orthorhombic TaWAl6 (Cmmm) / RPA@r²SCAN / energy of mixing from TaAl3 and WAl3 in the I4/mmm structure: -4.325 meV/atom